clean strained Si(001)-(2×1), ε∥ = +1.5%, reaction SiH4(g) → SiH3* + H* (dissociative adsorption) at the two atoms of one dimer (bare Si and bare Si), 2.44 nm² cell by r2SCAN+rVV10 -> Si-Si distance at the transition state (a bond that the reaction forms) 2.82 Å, H-Si distance at the transition state (a bond that the reaction forms) 1.61 Å, Si-H distance at the transition state (a bond that the reaction breaks) 1.70 Å, lower bound on the transition state's imaginary frequency 161 cm-1